DFT results

MgCd2Cl6, neutral Cl vacancy (next to 1 Cd and 2 Mg) in a sheet, 27-atom cell by HSE06 hybrid DFT -> calculated largest energy gap near the Fermi level 3.112 eV, calculated occupied-unoccupied gap 1.433 eV, net μ_spin per cell 1 Bohr magnetons, maximum local spin moment 0.330 Bohr magnetons
Zr4TiCrN6 (space group P3m1) by DFT (PBEsol) -> DOS near EF (about ±0.4 eV) 0.323 states/eV per atom, spin polarisation in the vicinity of the Fermi level -10.14 %, maximum local spin moment 1.883 Bohr magnetons
Rb2LiAlH6 (space group Fm-3m), Ba substitutional on Rb, 1 in 8 by r2SCAN meta-GGA -> cell parameter a 8.123 Å, mean dopant-site bond length (CN = 12) 2.778 Å, volume change per atom 2.039 %
Nb8Au (space group I4/mmm), (110) face, 20.5 Å film by HSE06 hybrid DFT (remark: doubtful: it includes the strain energy of another functional's geometry) -> γ_surf 2.76 J m-2